First-principles data

Q: What does rev-vdW-DF2 give for Ru(CH3)Cp(CO)2 adsorbed on Ru(0001) precovered with 7.5 CO per nm² (lateral cell area: 1.59 nm²) (remark: this method missed its lab check on clean surfaces; it may split as it lands)?
A: The E_ads − E_ads(clean surface), positive if weaker is 0.28 eV.

Task: estimate the rev-vdW-DF2 result for O2 on Ir(111) with 2.5 Me-amd nm⁻² preadsorbed (1.61 nm² cell, Me-amd: N,N'-dimethylacetamidinate) (remark: this method missed its lab check on clean surfaces; an adsorbed state may be short-lived; the clean surface's cell may differ in width).
Answer: E_ads − E_ads(clean surface), positive if weaker -0.32 eV

Task: estimate the rev-vdW-DF2 result for adsorbed SiH3N(CH3)2 on iPr-amd-precovered (1.3 nm⁻²) Ni/Si-terminated NiSi(111) (1.54 nm² cell, iPr-amd: N,N'-diisopropylacetamidinate) (remark: this method missed its lab check on clean surfaces; an adsorbed state may be short-lived; it may split as it lands; the clean surface's cell may differ in width).
Answer: E_ads − E_ads(clean surface), positive if weaker 0.60 eV

Task: estimate the rev-vdW-DF2 result for H adatom on Rh(111) with 2.5 Me-amd per nm² preadsorbed (1.57 nm² cell, Me-amd: N,N'-dimethylacetamidinate) (remark: this method missed its lab check on clean surfaces; the clean surface's cell may differ in width).
Answer: E_ads − E_ads(clean surface), positive if weaker 0.01 eV

Q: What does optB88-vdW//rev-vdW-DF2 give for MoO2F2 adsorbed on NH-precovered Mo(110) with 10.7 NH per nm² (lateral cell area: 1.12 nm²) (remark: the same calculation in rev-vdW-DF2 missed its lab check on clean surfaces; the layer rearranges into a higher form than its reference, and a lower one may exist; it may split as it lands)?
A: The E_ads − E_ads(clean surface), positive if weaker is 1.34 eV.

Q: What does r2SCAN+rVV10//rev-vdW-DF2 give for SiH3SiH2SiH2 on amidinate-precovered (1.3 iPr-amd nm⁻²) Si-terminated CoSi2(111) (1.49 nm² cell, iPr-amd: N,N'-diisopropylacetamidinate) (remark: the same calculation in rev-vdW-DF2 missed its lab check on clean surfaces; a pose with a barely broken bond is lower; an adsorbed state may be short-lived; the clean surface was searched harder than the layer; the clean surface's cell may differ in width)?
A: The E_ads − E_ads(clean surface), positive if weaker is 0.04 eV.

Task: estimate the RPBE//rev-vdW-DF2 result for SiH2Cl2 adsorbed on Si-terminated MnP-structured RhSi(011) (b < a < c) precovered with 12.6 Si nm⁻² (lateral cell area: 1.58 nm²) (remark: the same calculation in rev-vdW-DF2 missed its lab check on clean surfaces; an adsorbed state may be short-lived; the search may have missed a lower arrangement of the layer).
Answer: E_ads − E_ads(clean surface), positive if weaker -0.01 eV

Task: estimate the rev-vdW-DF2 result for SiH3CH3 adsorbed on Si-terminated PtSi(011) (axes b < a < c) precovered with 5.1 F per nm² (1.58 nm² cell) (remark: this method missed its lab check on clean surfaces; it may split as it lands; it binds differently on the clean surface).
Answer: E_ads − E_ads(clean surface), positive if weaker -0.10 eV

Task: estimate the optB88-vdW//rev-vdW-DF2 result for ScCp2Cl adsorbed on Al/Sc-terminated Al3Sc(111) precovered with 15.3 Al per nm² (2.03 nm² cell) (remark: the same calculation in rev-vdW-DF2 missed its lab check on clean surfaces; the surface itself rearranges; the layer rearranges into a higher form than its reference, and a lower one may exist; it binds differently on the clean surface).
Answer: E_ads − E_ads(clean surface), positive if weaker -0.41 eV

Task: estimate the optB88-vdW//rev-vdW-DF2 result for the MoCl4 adsorbate on a tetragonal MoSi2(112) slab with Si termination and a pre-existing I adlayer of 5.6 atoms nm⁻² (lateral cell area: 1.24 nm²) (remark: the same calculation in rev-vdW-DF2 missed its lab check on clean surfaces; the surface itself rearranges; the layer rearranges into a higher form than its reference, and a lower one may exist; it may split as it lands; the search may have missed a lower arrangement of the layer).
Answer: E_ads − E_ads(clean surface), positive if weaker 2.11 eV

Q: What does optB88-vdW//rev-vdW-DF2 give for Al(C2H5)3 on Al-terminated RuAl(100) with 7.4 preadsorbed CO per nm² (lateral cell area: 1.07 nm²) (remark: the same calculation in rev-vdW-DF2 missed its lab check on clean surfaces; the layer rearranges into a lower form than its reference; it binds differently on the clean surface)?
A: The E_ads − E_ads(clean surface), positive if weaker is 0.32 eV.

Q: What does optB88-vdW//rev-vdW-DF2 give for Cu(dmap)2 adsorbed on Al-terminated θ-CuAl2(001) precovered with 2.7 C2H5 per nm² (1.83 nm² cell, dmap: 1-dimethylamino-2-propoxide) (remark: the same calculation in rev-vdW-DF2 missed its lab check on clean surfaces; the surface itself rearranges; an adsorbed state may be short-lived; a bond is so stretched that an adsorbate may be little more than its pieces)?
A: The E_ads − E_ads(clean surface), positive if weaker is -0.10 eV.